| compound | space group | case | method | remark | result |
|---|---|---|---|---|---|
| α-AlF3(01-12) with one added AlF3 unit | - | reaction Al(HCOO)2* + F* → AlF(HCOO)2(g) at the added Al atom (originally bonded to 5 F), 1.92 nm² cell | rev-vdW-DF2//r2SCAN+rVV10 | not checked against measurements | energy cost of releasing the etch product from the surface into the gas phase 3.76 eV |
| SiOCH, modeled as methylated amorphous SiO2 with 2.8 Si-CH3 and 1.4 OH per nm² | - | reaction O-H* + SiMe2(tBu)(NMe2) → O-SiMe2(tBu)* + HNMe2 (SiMe2(tBu)(NMe2) = (tert-butyl)(dimethylamino)dimethylsilane), 1.45 nm² periodic slab, gas held at 10 Pa | transition-state theory on ωB97M-V//r2SCAN+rVV10 | not checked against measurements; one patch of a glass that a learned potential made; the slab may have a lower form | log10(k_des/s⁻¹) of the gaseous product at 250 °C 12.9 |
| disordered RuO2 layer on Ru(0001), with 3.8 OH per nm² (a model of ruthenium's native oxide) | - | reaction SiMe2(NMe2)2 → SiMe2(NMe2)* + NMe2* (SiMe2(NMe2)2 = bis(dimethylamino)dimethylsilane), 1.57 nm² cell | RPBE//r2SCAN+rVV10 | not checked against measurements; its electronic state is in doubt; one patch of a glass that a learned potential made | ΔE, separated reactants → adsorbed products, annealed surface 0.14 eV |
| gas-phase dissociative ionization e⁻ + SiPh(OMe)2 → Si(OMe)2 + Ph⁺ + 2 e⁻ | - | - | r2SCAN-D4//ωB97X-D3(BJ) | not checked against measurements | thermochemical reaction threshold ΔE(0 K) 10.45 eV |
| gas-phase dissociation TiF4(OMe2)⁺ (in loosely held pieces) → TiF4⁺ + Me2O | - | - | ωB97M-V//ωB97X-D3(BJ) | not checked against measurements | ΔE_diss(0 K) 4.86 eV |
| interstitially incorporated W in amorphous W36Si14N50 | - | geometry-optimized from the largest cavities, site average | r2SCAN meta-GGA | this method missed its lab check; a learned potential made the glass; the glass settled further at some sites; other atoms move most in some hops; single hops understate the barrier to diffusion | lowest single-hop migration barrier 1.89 eV; saddle-point energy of the lowest-barrier hop relative to bulk W 2.27 eV |
| Cl in place of one Al atom 2.1 Å below the Al/Ni-terminated NiAl(110) surface | - | - | rev-vdW-DF2 | this method missed its lab check on pure metals | substitution energy of Cl for Al (Cl referenced to gas-phase HCl minus ½ H2, Al to solid Al) 4.05 eV; ΔE_seg (this site minus the equivalent site at 4.2 Å depth) -0.17 eV |
| a-InGaZnO4 (cooling rate 3 K/ps) | - | H atom (neighbours Zn at 1.82 Å (which has 4 O), In at 2.01 Å (5 O), In at 2.37 Å (5 O); nearest O at 2.34 and 2.50 Å) at interstitial H (charge -1; as H on metal; nearest metals Zn at 1.8 Å, In at 2.0 Å, In at 2.4 Å, Ga at 2.7 Å and Ga at 2.7 Å) | r2SCAN meta-GGA | such values missed their lab check, which had only other elements; a learned potential made the glass; usually not the lowest form at this charge | NQCC C_Q for ²H 0.036 MHz; EFG asymmetry parameter η 0.24 |
| beta-Si3N4 | P63/m | C on Si's site next to interstitial H, charge -3, atom: Si with 4 N at 1.73 to 2.08 Å and 1 C at 2.00 Å, 2.0 Å from the defect | HSE06 ΔSCF on r2SCAN geometries | such values missed their lab check; the frozen core may make Si's shifts 10 to 20% too large | Si 2p BE shift vs. pristine crystal -2.28 eV |
| 4H-SiC | P63mc | interstitial B, net spin 0 μB at charge +3 and 1 μB at charge +2, in a metastable form at charge +2 | HSE06 hybrid DFT | - | triple donor level (2+/3+) above E_v 1.44 eV; triple donor level (2+/3+) below E_c 1.70 eV |
| the gas-phase reaction Rh(C2H4)2Cp → Rh(C2H4)Cp + C2H4 | - | - | r2SCAN+rVV10//PBE0-D3(BJ) | not checked against measurements | reaction enthalpy Δ_rH at T = 298 K 185.8 kJ/mol |
| amorphous oxide with a metal composition of In:Ga:Zn = 5:1:6 | - | O atom (bonded to 1 In and 3 Zn; 2.53 Å from the defect) at an O vacancy (charge +2; the missing O was bonded to 1 In and 3 Zn; nearest metals Zn at 2.0 Å, In at 2.3 Å, Zn at 2.4 Å, Zn at 2.5 Å and In at 3.6 Å) | r2SCAN meta-GGA | not checked against measurements; a learned potential made the glass; without the cell's charged background, about 0.2 eV higher per unit of positive charge; with the core hole its sign may differ | O 1s XPS binding energy shift (initial-state approximation) referenced to the mean of all O sites in the defect-free film 0.58 eV; defect-induced initial-state shift in the O 1s binding energy of the same atom 0.64 eV |
| decomposition of adsorbed MoO2I2 to adsorbed MoO2I and adsorbed I on the silicon-terminated (10-11) face of hexagonal MoSi2 | - | - | harmonic transition-state theory on rev-vdW-DF2 | this method missed its lab check on barriers; the surface itself rearranges; it probably has a faster way to split | log10 of the site-normalized backward rate constant in s⁻¹ at unit coverages, 300 °C 7.1 |
| gaseous AlH(OiPr)⁺ | - | singlet, cation of: hydrido(isopropoxo)aluminium | ωB97X-D3(BJ) | - | E_ZPE 2.883 eV |
| polar orthorhombic (Pca21) HfO2 with La on 3.12% of the cation sites and Nb on 3.12% of the cation sites | - | stress-free, one quasi-random Hf30LaNbO64 cell | HSE06 hybrid DFT | not checked against measurements | lattice parameter a 5.262 angstrom; unit-cell edge b 5.051 angstrom; lattice parameter c 5.079 angstrom |
| cubic PtHg4 | Im-3m | crystal structure from r2SCAN | HSE06 hybrid DFT | - | mean Fermi velocity v_F 7.37 ×10⁵ m/s |
| gas-phase reaction Al(CH2CHCH2)(N(CH3)2)2 → Al(N(CH3)2)2 + CH2CHCH2 | - | - | CCSD(T)//PBE0-D3(BJ) | not checked against measurements; the program warned about an electronic state | reaction enthalpy Δ_rH at T = 298 K 285.3 kJ/mol |
| gas-phase ion-pair formation e⁻ + PbMe → Pb⁺ + CH3⁻ + e⁻ | - | - | ωB97M-V//ωB97X-D3(BJ) | not checked against measurements | thermochemical reaction threshold ΔE(0 K) 8.50 eV |
| clean (0001) surface of ruthenium | - | tetrakis(tert-butoxo)hafnium adsorbed on a full inhibitor layer of butanethiol (bound by BuSH → C4H9S* + ½ H2; 5.7 per nm²), less one molecule per cell,, 1.57 nm² periodic slab, gas held at 10 Pa | transition-state theory on r2SCAN+rVV10 | not checked against measurements; with estimated vibrations | lg θ_eq for molecular adsorption at 250 °C, with no reactions considered -9.9 |
| amorphous oxide with a metal composition of In:Ga:Zn = 1:1:4 | - | In atom (neighbours O at 2.15, 2.18, 2.19, 2.26 and 2.43 Å; H at 1.77 Å; nearest metal Zn at 3.10 Å; 1.77 Å from the defect) at interstitial H (charge -1; as H on metal; nearest metals In at 1.8 Å, Ga at 2.4 Å, Zn at 2.6 Å, Zn at 2.7 Å and Ga at 3.3 Å) | HSE06 on r2SCAN geometries | such values missed their lab check, which had only other elements; a learned potential made the glass; usually not the lowest form at this charge | QCC C_Q for In-115 -346 MHz; EFG asymmetry parameter η 0.58 |
| yttrium-doped AlN, hexagonal BN-like polymorph with planarity enforced, 41.7% cation-site doping | - | unstressed, disorder represented by a single Al28Y20N48 quasirandom cell | r2SCAN+rVV10 | the same calculation in HSE06 missed its lab check | calculated bandgap energy (counting any defect levels) 1.73 eV |
| phosphorus-doped oxide (PSG) with 1 P per 8 Si (Si32P4O74 cell) | - | one HF molecule | transition-state theory on r2SCAN+rVV10 | not checked against measurements; the glass is a bond-switching model; uncertain by an order of magnitude or more; a real film may be far more permeable; in some cells a lower path may be missing | log10 P (P in mol m⁻¹ s⁻¹ Pa⁻¹, dilute gas, 200 °C, median of 5 cells) -14.2; log10 P (P in mol m⁻¹ s⁻¹ Pa⁻¹, dilute gas, 400 °C, median of 5 cells) -14.3; log10 P (P in mol m⁻¹ s⁻¹ Pa⁻¹, dilute gas, 900 °C, median of 5 cells) -14.4 |
| free-standing Hf0.5Zr0.5O2 slab (parent phase: monoclinic P21/c, orientation: (100), cation layers: 6) | - | ordered in alternate Hf and Zr planes, lattice relaxed in the film plane, areas from the initial cut, zero adsorbate coverage | r2SCAN on r2SCAN+rVV10 geometries | not checked against measurements | surface energy σ (mean of both faces) 1.83 J/m²; energy with respect to the bulk monoclinic (P21/c) phase 522.5 meV per cation; absolute value of the vacuum-level discontinuity across the film 0.00 eV |
| (110) surface of molybdenum with a 2×1 superstructure of oxygen in threefold hollows at half-monolayer coverage | - | Br atom (bonded to Hf) of intact adsorbed HfBr4, adsorption density 0.89 nm⁻² | PBEsol ΔSCF on r2SCAN+rVV10 geometries | not checked against measurements; partly dissociated, with a bond stretched by over 18% | ΔBE(Br 3d5/2) vs. Br bonded to Hf in HfBr4(g) (adsorbate-free surface work function Φ added) -1.98 eV |
| diamond cubic Si | Fd-3m | defect pair of a substitutional B dopant and a substitutional Al dopant, q = -1, C3v | PBEsol at r2SCAN's lattice | - | B–Si separation averaged over 3 neighbours of the defect's boron atom (64-site supercell, single-k-point sampling) 2.040 angstrom; length of the Al–B bond at the defect center in a supercell of 64 lattice sites with single-k-point sampling 2.204 angstrom |
| bare copper (111) facet | - | etch step HCl(g) → Cl (on 3 Cu) + H (on 3 Cu) (HCl breaking its H-Cl bond), surface area of 0.88 nm² per cell | r2SCAN+rVV10 | - | Bader charge of the reacting Cl atom at the transition state -0.42 e; Bader charge of the reacting H atom at the transition state 0.10 e |
| ScAl | Pm-3m | 0.2 at.% excess Sc | RPBE + transition-state theory with r2SCAN vibrations | the same calculation in r2SCAN missed its lab check on diffusion in compounds; a lower path may exist | -d ln D/d(1/k_BT) at 300 °C, D being the net-transport (not tracer) diffusivity of Al 2.15 eV; log₁₀ of the Al diffusivity for net mass transport (not the tracer diffusivity) in cm²/s at 100 °C -30.0; log₁₀ of the Al diffusivity for net mass transport (not the tracer diffusivity) in cm²/s at 300 °C -20.1; log₁₀ of the Al diffusivity for net mass transport (not the tracer diffusivity) in cm²/s at 400 °C -17.3 |
| an isolated pair of neutral Fe and Cs atoms | - | lowest electronic state found, relative to the separate atoms | scalar-relativistic ωB97M-V | not checked against measurements | potential energy of interaction with the atoms 0.3 Å apart 8777.8 eV; potential energy of interaction with the atoms 0.35 Å apart 5922.2 eV; potential energy of interaction with the atoms 0.4 Å apart 4153.9 eV; potential energy of interaction with the atoms 0.45 Å apart 2968.4 eV; potential energy of interaction with the atoms 0.5 Å apart 2119.4 eV; potential energy of interaction with the atoms 0.6 Å apart 1143.6 eV |
| C at the (221)[1-10] Σ9 STGB of fcc Ir | - | interstitial site, solute coverage 2.25 atoms/nm² | LAK + Landauer transport | the same calculation in r2SCAN missed its lab check on pure metals' clean boundaries; may not be converged | solute-induced increase in specific grain boundary resistance 0.074 fΩ m²; RA product 0.748 fΩ m²; ⟨R⟩, average electron reflection probability 59.0 %; ballistic Landauer conductance per unit area 0.7893 ×10¹⁵ S/m² |
| the gas-phase reaction ZrCl3(NCO) → ZrCl3 + NCO | - | - | ωB97M-V//PBE0-D3(BJ) | not checked against measurements | bond dissociation enthalpy at 298 K 480.9 kJ/mol; reaction free energy at 298 K and 1 bar 432 kJ/mol; reaction free energy at 500 K and 1 bar 398 kJ/mol; reaction free energy at 700 K and 1 bar 364 kJ/mol |
| cubic InP | F-43m | stretched along [100] with all other stress components relaxed to a constant 8 GPa hydrostatic pressure, stress and strain in excess of their hydrostatic values | r2SCAN meta-GGA | - | min. phonon freq. (12.5% tensile strain, small-supercell q-points, excl. Γ acoustic modes, imaginary if < 0) 1.62 THz; min. phonon freq. (17.5% tensile strain, small-supercell q-points, excl. Γ acoustic modes, imaginary if < 0) 1.67 THz |
| hexagonal NbN | P-6m2 | Al diffusion by exchange with a vacancy, substituting for N, as a complex with a vacant N site | r2SCAN meta-GGA | - | net Bader charge of the Al atom in the transition state 1.25 e; transition-state aluminum magnetic moment 0.03 μB; relaxation volume ΔV_rel at the transition state 15.1 Å3; nearest aluminum-niobium distance at the transition state 2.34 angstrom; nearest aluminum-nitrogen distance at the transition state 2.95 angstrom |